With r2SCAN, we obtain for the (001) surface of YP5 in P21/m (15.5 Å film) a surface energy γ of 1.58 J/m^2.